Calculated properties

rhombohedral CS14 (R-3m), P = 1.5 GPa / r2SCAN+D3(BJ) / lowest q = 0 optical phonon frequency ν_opt (minus sign if imaginary) 36.26 cm^-1